Simulation summary

Crystal & Space group & System & Theory & Remark & Result \\
\hline
gas-phase reaction WCl5 + cyclo[CH2SiH2CH2SiH2] → W(CH2SiH2CH2SiH2Cl)Cl4 & - & second reactant: a molecular model of a carbosilane ring of two Si; surface modeled: a low-k organosilicate & PW6B95-D3(BJ)//ωB97X-D3(BJ) (ωB97X-V for some structures) & not checked against measurements; strong spin-orbit coupling is left out & enthalpy of activation at 298 K (doublet pathway, from separated reactants) 60.5 kJ mol⁻¹ \\
additional H2O unit in noncrystalline In2O3 (present as the molecule or as two hydroxyl species) & - & mean over sites beside voids, Fermi level at the conduction band minimum, against water vapour & HSE06 & a learned potential made the glass; not checked against measurements, and a related check on crystals missed; without dispersion & formation energy (charge 0, as two hydroxyls) -1.14 eV; formation energy (charge 0, as a whole molecule) -0.46 eV \\
gas-phase ion-pair dissociation e⁻ + AlOF2 → AlF2⁺ + O⁻ + e⁻ & - & - & r2SCAN-D4//ωB97X-D3(BJ) & not checked against measurements & reaction threshold energy from thermochemistry at 0 K 11.87 eV \\
gaseous AlH2(SiH3) & - & name: dihydrido(silyl)aluminium & ωB97X-D3(BJ) & - & Hirshfeld charge on Al 0.43 e; net Hirshfeld charge on each monatomic H ligand of the central Al -0.16 e; q_Hirshfeld(SiH3) -0.11 e \\
N at the Ir/TaN coincidence phase boundary, (111) plane of Ir against the Ta-terminated (0001) plane of WC-type TaN & - & area per solute 1.02 nm², supercell with 16:13 surface cells, rotation angle 13.9°, in-plane strains in TaN of 2.7% and 2.7% & RPBE & the same calculation in r2SCAN missed its lab check; an idealized interface, with no sites tried inside the TaN; the conductor would break within itself first & Rice-Wang change in work of separation per solute atom, solute on the TaN fracture surface (negative if embrittling) -2.79 eV \\
amorphous SiO2 with 4.1 OH per nm² & - & reaction Ru(tmm)(CO)3 → Ru(tmm)(CO)2* + CO (Ru(tmm)(CO)3 = tricarbonyl(trimethylenemethane)ruthenium) at a full inhibitor layer of trimethoxy(phenyl)silane (bound by SiPh(OMe)3 + H* → SiC8H11O2* + CH4O; 2.1 per nm²), less one molecule per cell,, 1.45 nm² cell, gas at 10 Pa & transition-state theory on rev-vdW-DF2//r2SCAN+rVV10 & not checked against measurements; an unconfirmed saddle; one patch of a glass that a learned potential made; the reference layer relaxed to a lower form; the slab has a lower form; with estimated vibrations & lg(r_net / s⁻¹) per site, competing pathways excluded, T = 150 °C -15.2; lg(r_net / s⁻¹) per site, competing pathways excluded, T = 250 °C -12.6; lg(r_net / s⁻¹) per site, competing pathways excluded, T = 350 °C -10.9 \\
4H-SiC & P63mc & interstitial H, net spin 1 μB at charge 0 and 0 μB at charge -1, in a metastable form at charge -1 & r2SCAN + one-dimensional multiphonon theory with HSE06 coupling & one charge is never the lowest (negative U); such values missed their lab check badly, and real capture can be far faster & electron trapping cross-section at 300 K, direct multiphonon mechanism, trap charge 0 before capture 7.1e-19 cm² \\
hydroxylated monoclinic HfO2(-111) with 2.3 terminal and 2.3 bridging OH/nm² & - & reaction (O)2HfCl2* + H2O → (O)2HfCl(OH)* + HCl (co-reactant's ligand exchange; following O-H* + HfCl4 → O-HfCl3* + HCl and then O-H* + O-HfCl3* → (O)2HfCl2* + HCl; the grafted Hf is bonded to two O of the surface), surface cell area 1.31 nm² & r2SCAN+rVV10 & the reference surface relaxed to a lower form; the saddle covers only part of the step & net Bader charge of the reacting Cl atom at the saddle point -0.71 e; net Bader charge of the reacting O atom at the saddle point -1.24 e; net Bader charge of the reacting H atom at the saddle point 0.63 e \\
reaction cyclo[C(CCH)CCHCHCH]* → cyclo[C(C)CCHCHCH]* + CH* on Ni/Si-terminated NiSi(111) & - & - & RPBE//rev-vdW-DF2 & not checked against measurements; the surface itself rearranges & reaction energy with each species adsorbed separately 0.64 eV \\
the reaction NH3* + Cl* → NH2* + HCl* on Mo(110) precovered with 8.9 Cl per nm² & - & 1.12 nm² cell & r2SCAN+rVV10//rev-vdW-DF2 & the same calculation in rev-vdW-DF2 missed its lab check on clean surfaces' barriers; the barrier may be too high, as the path starts above the reactants' lowest state; the layer rearranges into a higher form than its reference, and a lower one may exist & reverse activation barrier from the separately adsorbed products 0.24 eV \\
gaseous Fe(PF3) & - & name: (trifluorophosphine)iron & r2SCAN-D4//ωB97X-D3(BJ) & the triplet is spin-contaminated, so the true gap may differ much; a ground state's spin is unsure & triplet–quintet electronic energy gap, E(triplet) − E(quintet) 0.31 eV \\
an extra Ru atom in amorphous W50Si20N30 & - & relaxed from the largest voids, mean over sites & r2SCAN & this method missed its lab check; a learned potential made the glass; single hops understate the barrier to diffusion & lowest single-hop migration barrier 1.39 eV; E_sol at the TS of the minimum-barrier hop (vs. bulk Ru) 1.62 eV \\
breaking of the Si-N bond by OH⁻(aq) in SiN_x modeled as the cluster Si(OH)3-NHSiH3 & - & extra explicit waters: 3, etchant: 1 M, mechanism: associative & LC-ωPBE-D3(BJ)/SMD//B3LYP-D4 & this method missed its lab check & free energy of the product complex with respect to the isolated reactants at 25 °C -30.1 kJ mol⁻¹ \\
zinc-blende GaP & F-43m & Ti on Ga's site, charge +1, no free-carrier scattering, 1e20 defects/cm³ & HSE06 (partly with r2SCAN force constants) + T-matrix and Boltzmann transport & the same calculation in r2SCAN missed its lab check on dopants that give free carriers; the defect's scattering is probably a little low; from a small supercell, whose images affect the defect strongly & κph at 300 K for a 20 nm phonon-boundary scattering length 6.98 W m⁻¹ K⁻¹; κph at 300 K for a 100 nm phonon-boundary scattering length 15.8 W m⁻¹ K⁻¹; κph at 300 K for a 1000 nm phonon-boundary scattering length 31.4 W m⁻¹ K⁻¹ \\
Hacac* on Rh(211) & - & Hacac: acetylacetone (enol) & RPBE//rev-vdW-DF2 & the same calculation in rev-vdW-DF2 missed its lab check & E_ads (negative if bound) -0.49 eV; ΔE_form with CH4, H2O and H2 gases as the energy reference 5.63 eV \\
TaBr5 adsorbed on the (10-12) facet of TaSi2 with Si as the terminating layer & - & - & detailed balance with unit sticking on rev-vdW-DF2 & this method missed its lab check on binding energies; some starts fell apart, so it may be short-lived & log10(kd/s⁻¹) for desorption at 200 °C -4.1; log10(kd/s⁻¹) for desorption at 300 °C -0.3; log10(kd/s⁻¹) for desorption at 400 °C 2.4 \\
gas-phase reaction Lu(OtBu)3 → Lu(OH)(OtBu)2 + Me2C=CH2 & - & - & ωB97M(2)//PBE0-D3(BJ) & not checked against measurements & ΔH_rxn at 298 K 69.7 kJ mol⁻¹ \\
Ge & - & N substitutional, μ_tot(q = +1) = 0 μB, μ_tot(q = 0) = 1 μB & HSE06 & such energies were too low in their lab check & Eem^vert (e⁻ capture, initial q = +1) 0.45 eV; vertical photoionisation energy for electron release from charge state 0 0.51 eV; photon energy of vertical emission on hole capture at charge 0, if radiative 0.28 eV; vertical optical transition energy for hole ionization at q = +1 0.34 eV \\
O vacancy with 2 added H atoms near the amorphous Al2O3/amorphous InGaZnO4 interface & - & a-Al2O3 side of interface 2, d = 0.4 Å & r2SCAN & one site in one model; shallow levels aren't counted; the passivant doesn't stay bonded at the defect; includes a wider rearrangement of the stack & lowest-formation-energy charge state across the whole amorphous InGaZnO4 band gap 4 e \\
Al3Y & P63/mmc & hop of a host Al atom into an adjacent Al vacancy, jump vector (0.14, -0.14, 0.5) in fractional coordinates, jump length 2.78 Å & PBEsol & not checked against measurements & migration barrier 0.83 eV \\
a-SiOCN containing 11 at.% H (Si40O40N18C10H14 cell) & - & reaction Si-N + H2O → Si-OH + H-N of one molecule with one Si-N bond, a single 1.76 Å bond taken as typical, Si under attack has 2 Si–O and 2 Si–N bonds, leaving N bridges 3 Si with angles of 119° and 124° to the attacked bond & transition-state theory on r2SCAN+rVV10 & not checked against measurements; the glass is a bond-switching model; may be several orders of magnitude too high; includes a lasting rearrangement of the glass; no tunnelling or back reaction & decadic logarithm of the rate in s⁻¹, normalised per bond, with the dissolved molecules in equilibrium with 1 bar of gas at 25 °C -21.7 \\
gaseous Ru(dmae)2⁺ & - & doublet, cation of: bis(2-dimethylaminoethoxo)ruthenium & ωB97X-D3(BJ) & a ground state's spin is unsure & Hirshfeld charge on Ru 0.57 e; Hirshfeld charge on each 2-dimethylaminoethoxo ligand 0.22 e; Hirshfeld spin density on Ru 0.86; Hirshfeld spin population on each 2-dimethylaminoethoxo ligand 0.07 \\
clean W(110) & - & surface W atom (bonded to H and 10 W, and to C of the adsorbate; level with the adsorbate-free surface's top heavy atom) beside reacted GaEt3 (split into C4H10Ga (on W) and C2H5 (on W)), surface coverage 0.88 nm⁻² & r2SCAN ΔSCF on r2SCAN+rVV10 geometries & its lab check passed, but had no case like this; other products may be lower & binding energy of the W 4f7/2 photoemission line (zero at the Fermi level, calibrated using one measured line) 31.27 eV; ΔBE(W 4f7/2) vs. the substrate peak -0.12 eV; initial-state W 4f7/2 chemical shift referenced to the substrate signal 0.03 eV; core-hole screening contribution to the W 4f7/2 BE shift relative to the substrate signal -0.15 eV \\
formation of MoO(OH)Cl2* and NH* from MoO(NH)(OH)Cl2* on the Mo/N-terminated (001) facet of β-phase Mo2N & - & - & optB88-vdW//rev-vdW-DF2 & this method puts whole depositions too far uphill & reaction energy with each species adsorbed separately -0.77 eV \\
amorphous TiO2 & - & one H2 molecule, at one cell's bottleneck, in a ring of 5 Ti and 5 O atoms, centred 1.83 Å from the nearest atom of the undisturbed glass, closest contact H to O 1.97 Å & r2SCAN+rVV10 & not checked against measurements; a learned potential made the glass; for the intact gas, which may also react with the glass & permeation barrier (highest point on the lowest-barrier path through the glass, relative to the free gas) 1.56 eV; diffusion energy barrier ΔE_diff (top of the easiest pathway through the glass, with the lowest-energy site as zero) 1.37 eV; ΔE_ZPE for the barrier to permeation 0.19 eV \\
clean Pt(111) & - & one impact of a neutral 14.3 eV Xe atom, angle to normal: 45°, impact parameters: 0.97 Å and 1.34 Å (two top-layer Pt atoms), slab temperature: 0 K, depth origin: topmost host atom, positive downward & r2SCAN molecular dynamics & one trajectory, not a mean & kinetic energy of the substrate at t = 90.3 fs 1.11 eV; kinetic energy of the substrate at t = 94.3 fs 1.93 eV; kinetic energy of the substrate at t = 133.7 fs 3.59 eV; kinetic energy of the substrate at t = 174.4 fs 3.16 eV; kinetic energy of the substrate at t = 234.7 fs 2.02 eV; kinetic energy of the substrate at t = 275.2 fs 2.25 eV \\
H-terminated GaN(0001)-(2×2) with N adatoms & - & reaction CH3(g) + H* → CH4(g) (abstraction by a radical) at a surface N adatom, surface cell area 1.05 nm² & transition-state theory on rev-vdW-DF2//r2SCAN+rVV10 & r2SCAN+rVV10 missed its lab check on barriers; a higher saddle may lie on the way; the barrier may be largely the molecule's release from another site & decadic logarithm of the rate per available site in 1/s, from the gas phase over the barrier, at 1 Torr and 700 °C 3.0; decadic logarithm of the rate per available site in 1/s, from the gas phase over the barrier, at 1 Torr and 900 °C 3.2; decadic logarithm of the rate per available site in 1/s, from the gas phase over the barrier, at 1 Torr and 1100 °C 3.4 \\
Ru(0001) with adsorbed CO2 and no other surface species or termination layer & - & molecular adsorption, coverage 0.99 nm⁻² & r2SCAN+rVV10 & this method missed its lab check & adsorption energy E_ads (negative = exothermic) -0.70 eV \\
wurtzite AlN doped with 4.17% Yb on the cation sites & - & no applied stress, one SQS realization with cell contents Al46Yb2N48, uniformly poled (one domain) & r2SCAN & not checked against measurements & piezoelectric constant e33 1.54 C/m2; piezoelectric constant e31 -0.60 C/m2; piezoelectric constant e15 -0.31 C/m2; effective piezoelectric stress coefficient e31,f of a clamped film -1.07 C/m2 \\
initially bare wurtzite ZnO(10-10) slab with 1.5 adsorbed HCl per nm² & - & surface unit cell of 1.34 nm² & r2SCAN+rVV10 & from a provisional projection & mean H-O ICOHP for added H bonded to 1 O -9.07 eV; mean ICOBI per H–O bond, added H with 1 O neighbours 0.72 \\
amorphous In-Ga-Zn oxide (In:Ga:Zn = 2:3:1) & - & In atom (neighbours O at 2.16, 2.18, 2.20, 2.24, 2.30 and 2.32 Å; nearest metal Ga at 3.12 Å; 2.5 Å from the defect) at an O vacancy (charge +1; the missing O was bonded to 3 In; nearest metals In at 2.0 Å, In at 2.1 Å, In at 2.5 Å, Zn at 3.4 Å and Ga at 3.5 Å) & LAK on r2SCAN geometries & a learned potential made the glass; this form is never the stable one in HSE06 & site-projected s spin magnetisation (PAW sphere) 0.002 electrons; α minus β p-electron population in the atom's PAW sphere 0.001 electrons; d spin density integrated over the atom's PAW sphere 0.001 electrons \\
gaseous Ru(allyl)(CO) & - & name: (allyl)(carbonyl)ruthenium & binary-encounter-Bethe (BEB) theory on Hartree-Fock orbitals with an ωB97M-V threshold & not checked against measurements; Hartree-Fock's electronic state may differ from DFT's & electron-impact total ionization cross section (TICS) at 50 eV 14.9 Å²; electron-impact total ionization cross section (TICS) at 70 eV 15.8 Å²; electron-impact total ionization cross section (TICS) at 100 eV 15.6 Å²; electron-impact total ionization cross section (TICS) at 200 eV 12.7 Å²; electron-impact total ionization cross section (TICS) at 500 eV 7.62 Å²; electron-impact total ionization cross section (TICS) at 1000 eV 4.66 Å² \\